First-principles data

According to rev-vdW-DF2, the band of the bend of OH bonded to Si (mixed with the Si-O stretch of OH bonded to Si; 2 modes per cell) at the reacting site after the step O-MoCl4* + H2O → O-MoCl3(OH)* + HCl (earlier: MoCl5 binds at O-H and loses Cl as HCl) on OH-terminated α-cristobalite SiO₂(101) with 4.9 single Si-OH groups per nm² (1.6 nm² cell) (remark: such values missed their lab check in r2SCAN+rVV10; the product may have lower forms) has an ω_harm (intensity-weighted mean) of 982 cm^-1.